Calculated properties

Q: What does HSE06 give for Cu diffusing interstitially in ordered zinc-blende SiGe [F4̄3m] (1+ charge state) (remark: The lowest form's or the saddle's largest moves, in the smaller cell and then in HSE06, add up to over 0.8 Å, so HSE06's value is less sure)?
A: The migration barrier (in all three dimensions) is 0.18 eV.

Task: estimate the r2SCAN result for the (112̄) surface of monoclinic gadolinium ruthenium oxide (Gd₅Ru₂O₁₂) [C2/m] (O-terminated, with RuO₄ beneath).
Answer: moment within spheres of topmost atoms (Ru) 1.31 μB and moment within spheres of topmost atoms (Gd) 6.83 μB

Q: What does r2SCAN with HSE06 band edges give for an Al vacancy defect (VAl) in orthorhombic calcium aluminum tin oxide (Ca₂Al₂Sn₂O₉) [Pbcn] (remark: further charges may be stable)?
A: The unpaired electrons (charge +3) is 0.00, the unpaired electrons (charge +2) is 1, the unpaired electrons (charge +1) is 0.00, the unpaired electrons (charge 0) is 1, the unpaired electrons (charge -2) is 1 and the unpaired electrons (charge -3) is 0.00.

Q: What does r2SCAN with HSE06 band edges give for F substituting for O (FO) in monoclinic Bi₆HfO₈(PO₄)₂ [C2] (site 2b at 0 0.76 0.5, in the growth that favours it most)?
A: The formation energy with Fermi level at valence band top (charge +1) is -2.17 eV, the formation energy with Fermi level at valence band top (charge 0) is 1.67 eV and the formation energy with Fermi level at valence band top (charge -1) is 5.52 eV.

Q: What does r2SCAN give for the (100) surface of CaNi5Ge3 [P4/mbm] (ending in 2 Ni over Ni2Ge4 and, on the other side, ending in Ge over Ca2Ni4)?
A: The mean surface energy is 1.53 J/m² and the mean tensile surface stress averaged over directions is 1.7 N/m.

Task: estimate the r2SCAN+rVV10 result for monoclinic nickel cobalt manganese selenide (NiCoMnSe₃) [P2₁/m].
Answer: volume 19 Å³ per atom

Q: What does r2SCAN give for a neutral Zr vacancy defect (VZr) in tetragonal zirconium nickel phosphide (Zr₄NiP) [P4/mcc] (Zr-rich)?
A: The defect formation energy is 3.3 eV.

Q: What does HSE06 give for F substituting for O neighboring an O vacancy defect (FO–VO) in c-In₂O₃?
A: The binding energy (positive if they attract) (Fermi level at the host's own trapped hole's level) is -0.66 eV, the binding energy (positive if they attract) (Fermi level at mid-gap) is -0.66 eV, the binding energy (positive if they attract) (Fermi level at the conduction band's bottom) is 0.04 eV and the binding energy (positive if they attract) (between neutral defects) is 0.04 eV.

Task: estimate the r2SCAN result for a neutral N vacancy defect (VN) in orthorhombic Ta₃N₅ (site 8f at 0 0.31 0.07, N-rich).
Answer: defect formation energy 2.9 eV

Task: estimate the r2SCAN result for the (111̄) surface of monoclinic lutetium bismuth oxide (LuBiO₃) [C2/c] (O-terminated, with BiO beneath, from the bulk band edges).
Answer: electron affinity 3.7 eV

Q: What does HSE06 give for the (101̄0) surface of hexagonal barium iron tungsten oxide (Ba₃Fe₂WO₉) [P6₃mc] (terminated by BaO (out of Ba₂FeWO₂), with 2 O, BaFeWO (out of Ba₂FeWO₂) and 4 O beneath, from the bulk band edges)?
A: The electron affinity is 1.6 eV.

Q: What does HSE06 give for S substituting for O neighboring a F interstitial (S_{O}–Fᵢ) in monoclinic HfO₂ [P2₁/c] (remark: S_O–F_i can rearrange into a lower defect)?
A: The metastable transition level above valence band (+1/0) is 3.26 eV, the metastable transition level below conduction band (+1/0) is 2.43 eV, the metastable transition level above valence band (0/-1) is 2.22 eV and the metastable transition level below conduction band (0/-1) is 3.46 eV.

Task: estimate the HSE06 result for the (102) tetragonal Cu₂BeSiSe₄ surface [I4̄2m] (Cu₂BeSiSe₄-terminated, with Cu₂BeSiSe₄ beneath, from the bulk band edges).
Answer: ionization potential 5.7 eV

Task: estimate the r2SCAN+rVV10 result for the (011) surface of orthorhombic barium lanthanum silver sulfide (BaLaAgS₃) [Cmcm] (Ag-terminated, with S beneath).
Answer: filled surface states above valence top 0.45 eV and tensile surface stress averaged over directions 1.0 N/m

Task: estimate the r2SCAN result for the (101) surface of orthorhombic La₃Cu₂Sn₂ intermetallic [Immm] (terminated by a half layer of La, with La and Sn beneath).
Answer: outer atoms move out from slab middle (La) -0.58 Å

Q: What does r2SCAN give for the (010) surface of orthorhombic calcium bismuth vanadium oxide (CaBiVO₅) [Pbca] (Bi-terminated, with O beneath, from the bulk band edges)?
A: The ionization potential is 5.9 eV.